Simulation summary

## RuCeAsN (P4/nmm, No. 129)
DFT (r2SCAN) results
shear modulus μ: 50 GPa
elastic modulus (E): 128 GPa

## Al$_{3}$Cu$_{5}$ (Cmmm, No. 65)
DFT (r2SCAN) results
shear modulus μ: 55 GPa
elastic modulus (E): 146 GPa

## GaCdCuS$_{3}$ (P-4, No. 81)
r2SCAN+rVV10 results
shear modulus μ: 27 GPa
elastic modulus (E): 73 GPa

## NiHo2Si3 (P6/mmm)
DFT (r2SCAN) results
shear modulus μ: 82 GPa
elastic modulus (E): 200 GPa

## CsBSe3 (P21/c)
r2SCAN+rVV10 results
shear modulus μ: 9 GPa
elastic modulus (E): 23 GPa

## ScZr2Bi (I-4)
r2SCAN+rVV10 results
shear modulus μ: 41 GPa
elastic modulus (E): 106 GPa

## 1T-MnLi$_{2}$O$_{2}$
r2SCAN+U results
shear modulus μ: 64 GPa
elastic modulus (E): 163 GPa

## Cs2BiSb2 (Fmmm)
r2SCAN+rVV10 results
shear modulus μ: 3 GPa
elastic modulus (E): 9 GPa

## Sc9O5Te5 (P4/n)
r2SCAN+rVV10 results
shear modulus μ: 31 GPa
elastic modulus (E): 83 GPa

## NbCu$_{3}$Te$_{2}$Se$_{2}$ (Cmm2, No. 35)
DFT (r2SCAN) results
shear modulus μ: 24 GPa
elastic modulus (E): 60 GPa

## BiMnMg (P2$_{1}$/m, No. 11)
DFT (r2SCAN) results
shear modulus μ: 14 GPa
elastic modulus (E): 38 GPa

## Cu$_{2}$EuLiGe$_{2}$ (P-3m1, No. 164)
DFT (r2SCAN) results
shear modulus μ: 43 GPa
elastic modulus (E): 107 GPa